| compound | space group | theory | Hill shear modulus [GPa] | VRH-averaged elastic modulus E [GPa] | elastic tensor component C11 [GPa] | elastic tensor component C12 [GPa] | elastic tensor component C13 [GPa] | elastic tensor component C33 [GPa] |
|---|---|---|---|---|---|---|---|---|
| SrCa2SnO | P4/mmm | GGA-PBEsol | 44.41 | 105.2 | 103.0 | 37.84 | 24.78 | 118.7 |